Compound	Symmetry	Case	Method	min. optical phonon freq. at Γ (imag. as negative) [1/cm]
HfZrN2	P4/mmm	(001) plane strained biaxially by +1.6%	PET-MAD-S 1.6 (machine-learned potential)	144.8
Al2NP	P3m1	(11-20) plane strained biaxially by +2%	PBE	150.0
RuPd2NiSi8	Cm	-	PET-OMat-S (machine-learned potential)	58.59
W2V2Ge3Si5	Pm	-	PET-MAD-S 1.6 (machine-learned potential)	130.1
HfSiC2	P6_3mc	(10-10) plane strained biaxially by +1.5%	PBEsol	42.99
Ge3Si3N8	P-6	ε_biax = +2% in the (0001) plane, all other strains zero	PET-OMAD-S (machine-learned potential)	134.1
Si3Sb4	I-43d	-	PET-MAD-S 1.6 (machine-learned potential)	49.36
zinc monoselenide (ZnSe)	P6_3mc	lattice parameters set to ZnS values	PBEsol	21.73
Si2CGe	P-4m2	-	PET-OMat-S (machine-learned potential)	154.9
RbCaInP2	P-4m2	(001) plane strained biaxially by -2.4%	PBEsol	49.08
RbLiTa2O6	R3m	-	SevenNet-l3i5 (machine-learned potential)	62.40
CsHg4As3	P4/mmm	lattice parameters set to CsCd4As3 values	PBE	-66.90
AlBPSb	R3m	-	PBEsol+D3(BJ)	93.11
Hg2TeS	P-4m2	on the lattice of Cd2TeS	PBE	15.63
nickelous chloride (NiCl2)	-	ultrathin sheet, lattice parameters set to ZnCl2 values	PBEsol	168.8
cubic lanthanum aluminium oxide	-	-	PBE	133.5